YInSe3 in R3c, (11-20) surface, 14.1 Å film; DFT (PBEsol); surface energy 0.52 J/m2
(101) Mg4NiSc5 surface in P4/mmm, d_slab = 12.6 Å; r2SCAN+rVV10 (remark: doubtful: it includes the strain energy of another functional's geometry); surface energy 1.36 J/m2
(001) S3Sc2 surface in Fddd, d_slab = 16.4 Å; DFT (PBEsol); surface energy 0.60 J/m2
(110) AlFeHfRh surface in F-43m, d_slab = 4.3 Å; r2SCAN meta-GGA (remark: doubtful: it includes the strain energy of another functional's geometry); surface energy 2.07 J/m2
(001) Ni4P2Ti surface in P4_2/mnm, d_slab = 5.3 Å; HSE06 hybrid DFT (remark: doubtful: it includes the strain energy of another functional's geometry); surface energy 2.06 J/m2
(100) Al2CuLaNi surface in P4/nmm, d_slab = 10.6 Å; WC (remark: doubtful: it includes the strain energy of another functional's geometry); surface energy 1.38 J/m2
(101) Fe2P2Sr surface in I4/mmm, d_slab = 7.1 Å; MACE-MPA-0 (machine-learned potential); surface energy 1.47 J/m2
(001) BNZr2 surface in Cmcm, d_slab = 9.5 Å; PET-OMat-S (machine-learned potential); surface energy 2.30 J/m2
(110) Ag3Au8In2 surface in Cmmm, d_slab = 21.0 Å; SevenNet-0 (machine-learned potential); surface energy 0.61 J/m2
(001) NaCl-type AsSc surface, d_slab = 10.8 Å; r2SCAN+SOC (remark: doubtful: it includes the strain energy of another functional's geometry); surface energy 0.74 J/m2
(11-20) Cs2O6PdTe surface in P-3m1, d_slab = 6.4 Å; HSE06 hybrid DFT; surface energy 0.23 J/m2
(101) Br6Tl2W surface in I4/m, d_slab = 11.7 Å; BEEF-vdW (remark: doubtful: it includes the strain energy of another functional's geometry); surface energy 0.12 J/m2
(100) AlBaPdSi2 surface in I-4m2, d_slab = 4.3 Å; HSE06 hybrid DFT (remark: doubtful: it includes the strain energy of another functional's geometry); surface energy 0.84 J/m2
(11-20) Na2O2Sr surface in P-3m1, d_slab = 9.4 Å; TM (remark: doubtful: it includes the strain energy of another functional's geometry); surface energy 1.01 J/m2
NiSi in Pmmn, (110) surface, 8.8 Å film; WC (remark: doubtful: it includes the strain energy of another functional's geometry); surface energy 1.09 J/m2
Cs2Pd3S4 in Fmmm, (110) surface, 10.8 Å film; HSE06 hybrid DFT (remark: doubtful: it includes the strain energy of another functional's geometry); surface energy 0.85 J/m2